Q: What does DFT-r2SCAN give for tetragonal intermetallic LaPd₂Ga₂(100) in P4/nmm?
A: The surface energy is 1.16 J/m2.

Task: estimate the DFT-r2SCAN result for monoclinic barium tin sulfide Ba₂Sn₃S₈(110) in C2/m.
Answer: surface energy 0.31 J/m2

Task: estimate the DFT-r2SCAN result for tetragonal zinc antimonate(101) in P4₂/mnm.
Answer: surface energy 1.43 J/m2

Task: estimate the DFT-r2SCAN result for the (100) surface of TiRe in Pm-3m.
Answer: surface energy 2.97 J/m2

Q: What does DFT-r2SCAN give for orthorhombic rubidium praseodymium zinc selenide RbPrZnSe₃(041) in Cmcm?
A: The surface energy is 0.35 J/m2.

Q: What does DFT-r2SCAN give for orthorhombic intermetallic TaNb(112) in Cmmm?
A: The surface energy is 2.63 J/m2.

Task: estimate the DFT-r2SCAN result for rhombohedral Al₈C₅N(0001) in R3̄m.
Answer: surface energy 0.69 J/m2

Task: estimate the r²SCAN+rVV10 result for cubic Na₃SbTe₃(111) in P2₁3.
Answer: surface energy 0.36 J/m2

Q: What does DFT-r2SCAN give for orthorhombic titanium manganese boride Ti₃MnB₄(112) in Pmmm?
A: The surface energy is 2.98 J/m2.

Task: estimate the r²SCAN+rVV10 result for titanium aluminium carbide 312 MAX phase(202̄1).
Answer: surface energy 2.51 J/m2

Q: What does r²SCAN+rVV10 give for wurtz-stannite MgCu₂SiS₄(120)?
A: The surface energy is 0.50 J/m2.

Task: estimate the r²SCAN+rVV10 result for monoclinic potassium thallium selenide KTl₃Se₂(100) in C2/m.
Answer: surface energy 0.27 J/m2

Q: What does r²SCAN+rVV10 give for orthorhombic intermetallic La₅RuSn₂(210) in Pbam (remark: perhaps lowered by a distortion)?
A: The surface energy is 1.05 J/m2.

Task: estimate the DFT-r2SCAN result for the (20-1) surface of Gd2GeO5 in P21/c (remark: perhaps lowered by a distortion).
Answer: surface energy 0.85 J/m2

Task: estimate the DFT-r2SCAN result for tetragonal hafnium zirconium nitride HfZr₄N₄(001) in I4/m.
Answer: surface energy 1.55 J/m2

Task: estimate the DFT-r2SCAN result for the (001) surface of BaYCuFeO5 in P4mm (remark: may be polar).
Answer: surface energy 1.21 J/m2

Q: What does DFT-r2SCAN give for cubic titanium gold nitride Ti₃AuN(110) in Pm3̄m?
A: The surface energy is 2.34 J/m2.

Q: What does DFT-r2SCAN give for the (001) surface of Zn16Si16Sb31N in C2 (remark: may be polar)?
A: The surface energy is 0.68 J/m2.

Task: estimate the r²SCAN+rVV10 result for cubic cadmium uranium fluoride CdUF₆(111) in Fm3̄m.
Answer: surface energy 0.62 J/m2

Q: What does DFT-r2SCAN give for monoclinic manganese iron silicide MnFeSi₂(100) in P2₁?
A: The surface energy is 1.94 J/m2.

Task: estimate the DFT-r2SCAN result for triclinic Sn₇Be₈TiAs₁₂P₄(010) in P1 (remark: may be polar).
Answer: surface energy 1.01 J/m2

Task: estimate the r²SCAN+rVV10 result for the (001) surface of RbSb2Se4 in P-1.
Answer: surface energy 0.29 J/m2

Task: estimate the DFT (LDA) result for CsCl-type RhY(110).
Answer: surface energy 1.53 J/m2

Task: estimate the DFT-r2SCAN result for tetragonal rubidium mercury titanium fluoride Rb₁₆Hg₇TiF₃₂(210) in P4/mmm (remark: perhaps lowered by a distortion).
Answer: surface energy 0.21 J/m2

Task: estimate the DFT-r2SCAN result for orthorhombic lanthanum cobalt oxide La₄Co₃O₉(001) in Pnma.
Answer: surface energy 1.04 J/m2

Q: What does DFT-r2SCAN give for triclinic manganese palladium selenide MnPd₁₅Se₃₂(11̄0) in P1̄ (remark: perhaps lowered by a distortion)?
A: The surface energy is 0.57 J/m2.

Q: What does DFT (LDA) give for the (111) surface of Ni3B in Pnma (no spin)?
A: The surface energy is 2.92 J/m2.

Task: estimate the DFT-r2SCAN result for the (110) surface of Ca35PdN12Te18 in P1.
Answer: surface energy 0.60 J/m2

Q: What does DFT-r2SCAN give for tetragonal molybdenum nickel silicide Mo₉NiSi₆(211) in I4̄2m (spin polarisation off)?
A: The surface energy is 2.43 J/m2.

Q: What does DFT-r2SCAN give for monoclinic lutetium titanium tantalum oxide LuTiTaO₆(131) in P2₁/c?
A: The surface energy is 1.23 J/m2.

Q: What does r²SCAN+rVV10 give for tetragonal zirconium(IV) fluoride(001) in I4/mmm?
A: The surface energy is 0.32 J/m2.

Q: What does r²SCAN+rVV10 give for tetragonal magnesium mercury sulfide MgHgS₂(102) in I4̄2d?
A: The surface energy is 0.57 J/m2.